Mg2PCl [R3m] (-1.2% biaxial strain in the (0001) plane) was studied in MACE-MPA-0 (machine-learned potential), where its lowest optical phonon at the zone centre (negative if imaginary) equals 46.76 cm⁻¹.